Computed values

crystal	space group	case	method	remark	surface energy σ [J/m²]
NiAu5	C2/m	(100) surface, 17.5 Å thick film	PET-OMat-S (machine-learned potential)	-	0.81
Rh3In	Pmmn	(001) surface, 9.5 Å thick film	optB88-vdW	doubtful: it includes the strain energy of another functional's geometry	1.69
Ca2Cu3Ga	P63/mmc	(10-10) surface, 4.6 Å film	DFT-PBEsol	-	0.85
CuSbS	Pnma	(010) surface, 4.0 Å thick film	DFT-PBEsol	-	0.41
Cs2CaClI3	Immm	(100) surface, 10.7 Å film	PET-OMAD-S (machine-learned potential)	-	0.15
TiPtSi2	Pmn21	(100) surface, 6.0 Å thick film	r2SCAN+SOC	doubtful: it includes the strain energy of another functional's geometry	1.18
ScIrAl2	Cmcm	(001) surface, 7.0 Å film	DFT-PBEsol	-	1.76
NbO	Pm-3m	(110) surface, 9.9 Å film	optB88-vdW	doubtful: it includes the strain energy of another functional's geometry	2.71
K2HOBr	P21/m	(100) surface, 12.6 Å thick film	PET-MAD-S 1.6 (machine-learned potential)	-	0.22
MoNiSi	Pnma	(100) surface, 6.0 Å film	hybrid DFT (HSE06)	doubtful: it includes the strain energy of another functional's geometry	3.01
CsCrTe2	R-3m	(11-20) surface, 8.3 Å thick film	r2SCAN+rVV10	doubtful: it includes the strain energy of another functional's geometry	0.45
BaCrS2	P4/nmm	(100) surface, 6.8 Å thick film	DFT-PBEsol	-	0.67
NbMo4	Fmmm	(010) surface, 4.5 Å thick film	PET-MAD-S 1.6 (machine-learned potential)	-	2.67
CaO2	Immm	(001) surface, 13.7 Å thick film	DFT (LDA)	doubtful: it includes the strain energy of another functional's geometry	0.90
SrLaCuTe3	P21/m	(010) surface, 6.6 Å thick film	WC	doubtful: it includes the strain energy of another functional's geometry	0.69
Fe5Ir	Cmmm	(100) surface, 8.1 Å film	HISS	doubtful: it includes the strain energy of another functional's geometry	2.07
Mg2RhAu	Fm-3m	(110) surface, 8.9 Å film	r2SCAN+SOC	-	1.24
TiTaC	P3m1	(11-20) surface, 4.6 Å thick film	DFT (r2SCAN)	-	3.13
NbN	I41md	(110) surface, 4.1 Å film	DFT (r2SCAN)	-	2.84
Pb3SnSe4	C2/m	(010) surface, 8.6 Å thick film	DFT (r2SCAN)	-	0.26
Al2Ge2O7	C2/c	(001) surface, 13.7 Å thick film	SCAN	doubtful: it includes the strain energy of another functional's geometry	1.48
PbClI	P4/nmm	(100) surface, 7.1 Å thick film	PET-MAD-S 1.6 (machine-learned potential)	-	0.15
YTaN2O	Pmc21	(010) surface, 6.1 Å film	vdW-DF3-opt2	doubtful: it includes the strain energy of another functional's geometry	0.92
NaLiZnO2	C2/m	(100) surface, 21.1 Å film	r2SCAN+D3(BJ)	-	0.77
LiTl2TiCl6	P-3m1	(10-10) surface, 17.8 Å thick film	DFT-PBEsol	-	0.07
Pb2SnS3	Pmmn	(001) surface, 11.8 Å thick film	DFT-PBEsol	-	0.18
La2SnO	P4/nmm	(001) surface, 9.2 Å thick film	DFT-PBEsol	-	0.49
TaPd2Zn	P4/mmm	(110) surface, 4.0 Å thick film	hybrid DFT (HSE06)	doubtful: it includes the strain energy of another functional's geometry	1.93
Pd2Au6Al	C2/m	(110) surface, 5.8 Å film	DFT (r2SCAN)	-	1.09
HfZrN2	C2/m	(010) surface, 7.9 Å thick film	DFT (r2SCAN)	-	2.66
Pt2NiCuAl6	Cm	(010) surface, 8.3 Å film	SevenNet-0 (machine-learned potential)	-	1.01
MnFe2Ni3	P4/mmm	(101) surface, 9.5 Å thick film	hybrid DFT (HSE06)	doubtful: it includes the strain energy of another functional's geometry	1.91